{"formula": "neutral H atom interacting with a neutral Ge atom in vacuum", "case": "lowest potential curve found, separated-atom asymptote set to zero", "xc": "scalar-relativistic LDA", "remark": "not checked against measurements", "interatomic potential energy U(r) at r = 1.2 Å [eV]": -1.391, "interatomic potential energy U(r) at r = 1.3 Å [eV]": -2.403}
{"formula": "neutral I atom interacting with a neutral Ir atom in vacuum", "case": "lowest potential curve found, separated-atom asymptote set to zero", "xc": "scalar-relativistic r2SCAN", "remark": "not checked against measurements", "interatomic potential energy U(r) at r = 0.4 Å [eV]": 8706.5, "interatomic potential energy U(r) at r = 0.45 Å [eV]": 6053.9, "interatomic potential energy U(r) at r = 0.5 Å [eV]": 4361.0, "interatomic potential energy U(r) at r = 0.6 Å [eV]": 2429.8, "interatomic potential energy U(r) at r = 0.7 Å [eV]": 1401.8, "interatomic potential energy U(r) at r = 0.8 Å [eV]": 831.7}
{"formula": "an isolated pair of neutral K and Kr atoms", "case": "lowest electronic state found, relative to the separate atoms", "xc": "scalar-relativistic PBE0", "remark": "not checked against measurements", "interatomic potential energy U(r) at r = 0.6 Å [eV]": 731.6, "interatomic potential energy U(r) at r = 0.7 Å [eV]": 459.4, "interatomic potential energy U(r) at r = 0.8 Å [eV]": 304.4, "interatomic potential energy U(r) at r = 0.9 Å [eV]": 205.7, "interatomic potential energy U(r) at r = 1 Å [eV]": 139.4, "interatomic potential energy U(r) at r = 1.1 Å [eV]": 96.30}
{"formula": "an isolated pair of neutral N and Te atoms", "case": "lowest electronic state found, relative to the separate atoms", "xc": "scalar-relativistic Hartree-Fock", "remark": "not checked against measurements", "interatomic potential energy U(r) at r = 0.45 Å [eV]": 1040.7, "interatomic potential energy U(r) at r = 0.5 Å [eV]": 774.0, "interatomic potential energy U(r) at r = 0.6 Å [eV]": 441.5, "interatomic potential energy U(r) at r = 0.7 Å [eV]": 265.3, "interatomic potential energy U(r) at r = 0.8 Å [eV]": 166.9, "interatomic potential energy U(r) at r = 0.9 Å [eV]": 108.5}
{"formula": "neutral Cl atom interacting with a neutral Lu atom in vacuum", "case": "lowest potential curve found, separated-atom asymptote set to zero", "xc": "scalar-relativistic ωB97M-V", "remark": "not checked against measurements", "interatomic potential energy U(r) at r = 0.3 Å [eV]": 7075.5, "interatomic potential energy U(r) at r = 0.35 Å [eV]": 4722.3, "interatomic potential energy U(r) at r = 0.4 Å [eV]": 3270.7, "interatomic potential energy U(r) at r = 0.45 Å [eV]": 2310.8, "interatomic potential energy U(r) at r = 0.5 Å [eV]": 1652.0, "interatomic potential energy U(r) at r = 0.6 Å [eV]": 895.4}
{"formula": "neutral Li atom interacting with a neutral Fe atom in vacuum", "case": "lowest potential curve found, separated-atom asymptote set to zero", "xc": "scalar-relativistic MP2", "remark": "not checked against measurements", "interatomic potential energy U(r) at r = 0.7 Å [eV]": 61.74, "interatomic potential energy U(r) at r = 0.8 Å [eV]": 36.38, "interatomic potential energy U(r) at r = 0.9 Å [eV]": 21.80, "interatomic potential energy U(r) at r = 1 Å [eV]": 13.72, "interatomic potential energy U(r) at r = 1.1 Å [eV]": 8.160, "interatomic potential energy U(r) at r = 1.2 Å [eV]": 5.461}
{"formula": "neutral Sn atom interacting with a neutral Au atom in vacuum", "case": "lowest potential curve found, separated-atom asymptote set to zero", "xc": "scalar-relativistic LDA", "remark": "not checked against measurements", "interatomic potential energy U(r) at r = 1.5 Å [eV]": 33.28, "interatomic potential energy U(r) at r = 1.6 Å [eV]": 19.79, "interatomic potential energy U(r) at r = 1.8 Å [eV]": 5.308, "interatomic potential energy U(r) at r = 2 Å [eV]": -0.681, "interatomic potential energy U(r) at r = 2.2 Å [eV]": -2.957, "interatomic potential energy U(r) at r = 2.4 Å [eV]": -3.609}
{"formula": "an isolated pair of neutral Mo and Cd atoms", "case": "lowest electronic state found, relative to the separate atoms", "xc": "scalar-relativistic CCSD(T)", "remark": "not checked against measurements", "interatomic potential energy U(r) at r = 1.5 Å [eV]": 30.71, "interatomic potential energy U(r) at r = 1.6 Å [eV]": 21.20, "interatomic potential energy U(r) at r = 1.8 Å [eV]": 10.07, "interatomic potential energy U(r) at r = 2 Å [eV]": 4.500, "interatomic potential energy U(r) at r = 2.2 Å [eV]": 1.800, "interatomic potential energy U(r) at r = 2.4 Å [eV]": 0.528}
{"formula": "neutral Li atom interacting with a neutral Pd atom in vacuum", "case": "lowest potential curve found, separated-atom asymptote set to zero", "xc": "scalar-relativistic CCSD(T)", "remark": "not checked against measurements", "interatomic potential energy U(r) at r = 0.8 Å [eV]": 62.11, "interatomic potential energy U(r) at r = 0.9 Å [eV]": 37.73, "interatomic potential energy U(r) at r = 1 Å [eV]": 22.80, "interatomic potential energy U(r) at r = 1.1 Å [eV]": 13.72, "interatomic potential energy U(r) at r = 1.2 Å [eV]": 8.192, "interatomic potential energy U(r) at r = 1.3 Å [eV]": 4.788}
{"formula": "neutral Zr atom interacting with a neutral Rh atom in vacuum", "case": "lowest potential curve found, separated-atom asymptote set to zero", "xc": "scalar-relativistic LDA", "remark": "not checked against measurements", "interatomic potential energy U(r) at r = 0.7 Å [eV]": 872.3, "interatomic potential energy U(r) at r = 0.8 Å [eV]": 517.3, "interatomic potential energy U(r) at r = 0.9 Å [eV]": 302.4, "interatomic potential energy U(r) at r = 1 Å [eV]": 177.5, "interatomic potential energy U(r) at r = 1.1 Å [eV]": 104.3, "interatomic potential energy U(r) at r = 1.2 Å [eV]": 60.36}
{"formula": "neutral Na atom interacting with a neutral Zr atom in vacuum", "case": "lowest potential curve found, separated-atom asymptote set to zero", "xc": "scalar-relativistic r2SCAN", "remark": "not checked against measurements; r2SCAN's free Zr atom has a configuration that isn't the lowest in CCSD(T)", "interatomic potential energy U(r) at r = 1.4 Å [eV]": 18.47, "interatomic potential energy U(r) at r = 1.5 Å [eV]": 12.50, "interatomic potential energy U(r) at r = 1.6 Å [eV]": 8.521, "interatomic potential energy U(r) at r = 1.8 Å [eV]": 4.084, "interatomic potential energy U(r) at r = 2 Å [eV]": 1.977, "interatomic potential energy U(r) at r = 2.2 Å [eV]": 0.839}
{"formula": "neutral Ca atom interacting with a neutral Os atom in vacuum", "case": "lowest potential curve found, separated-atom asymptote set to zero", "xc": "scalar-relativistic MP2", "remark": "not checked against measurements; lacks spin-orbit coupling, which matters here; less sure, as one determinant describes the pair poorly", "interatomic potential energy U(r) at r = 2 Å [eV]": -0.109}